DFT results

[DD-PBE0] single N-for-O substitution in an amorphous InGaZnO4 model obtained by cooling at 270 K ps⁻¹, O site, host distances d(O–Zn) = 2.00, 2.00 Å, d(O–In) = 2.09 Å, d(O–Ga) = 2.26 Å, EF = E_CBM, μ = ½E(N2) and ½E(O2) (remark: a learned potential made the glass; not checked against measurements, and a related check on crystals missed; a single hole may be bound too weakly; one site in one model): formation energy (charge 0) = 4.31 eV
[HSE06 on r2SCAN+rVV10 geometries] unsupported 8-cation-layer HfO2 (-101) slab cleaved from the monoclinic P21/c phase, after adsorption of 1 HF per 35 Å² on each of the two surfaces (remark: not checked against measurements; sensitive to the arrangement of H; the k-mesh can miss a band edge): ionisation energy (mean of both faces) = 8.46 eV, electron affinity (mean of both faces) = 2.66 eV, calculated band gap (counting any surface states) = 5.81 eV
[PBE0-D3(BJ)/SMD//B3LYP-D4] the aqueous oxidation of the Si-Si bond of Si(OH)3-SiH3 (a cluster model of silicon) by H2O2 with H3O⁺, 3 further explicit waters, etchant at 1 mol/L, its parts already together, multistep oxidation (remark: this method missed its lab check): Gibbs energy of the reactant complex relative to the separated reactants (25 °C) = 9.5 kJ/mol, Gibbs energy of the first transition state relative to the separated reactants (Si-O forms and 2 H transfers, 25 °C) = 66.6 kJ/mol, Gibbs energy of the intermediate relative to the separated reactants (adduct, 25 °C) = 59.5 kJ/mol, Gibbs energy of the second transition state relative to the separated reactants (Si-O forms, Si-Si breaks, O-O breaks and 2 H transfers, 25 °C) = 77.7 kJ/mol, Gibbs energy of the product complex relative to the separated reactants (25 °C) = -524.0 kJ/mol
[ωB97M-V//r2SCAN+rVV10] MeOH adsorbed on amorphous Al2O3 with 7.2 OH per nm², undissociated, 0.90 molecules/nm² (remark: not checked against measurements; one small patch, and a learned potential made the glass; the surface is metastable, as it has a lower form): adsorption energy (negative if bound) = -1.10 eV
[ωB97M-V//ωB97X-D3(BJ)] gas-phase dissociative electron attachment e⁻ + SiCl3(StBu) → SiCl2(StBu)⁻ + Cl (remark: not checked against measurements): thermochemical threshold energy at 0 K = 2.02 eV
[transition-state theory on RPBE//r2SCAN+rVV10] (0001)-oriented cobalt with a clean surface, etch step HF(g) → F (on 3 Co) + H (on 3 Co) (HF breaking its H-F bond), surface area of 0.84 nm² per cell (remark: not checked against measurements): log10 of the rate of crossing the barrier in s⁻¹ (from the gas at 1 Torr, per free site, 25 °C) = -6.2, log10 of the rate of crossing the barrier in s⁻¹ (from the gas at 1 Torr, per free site, 250 °C) = -2.0, log10 of the rate of crossing the barrier in s⁻¹ (from the gas at 1 Torr, per free site, 600 °C) = 0.4
[rev-vdW-DF2] H atom transfer from adsorbed SiHCH3 to the Si-terminated C54-TiSi2(111) surface, leaving SiCH3*: Si-H distance in the transition state (breaking bond) = 2.35 Å, magnitude of the transition state's imaginary frequency (rigid slab) = 448 cm-1, net Bader charge on the adsorbate in the transition state = -0.43 e, zero-point correction to the forward barrier = -0.08 eV
[ωB97X-D3(BJ)] gaseous EtCp⁺, triplet, cation of: ethylcyclopentadienyl radical (remark: a ground state's spin is unsure): Hirshfeld spin population on the CH2 group = 0.09, Hirshfeld spin population on the C atom that bears no H = 0.34, lowest Hirshfeld spin population on one CH group = 0.36, highest Hirshfeld spin population on one CH group = 0.43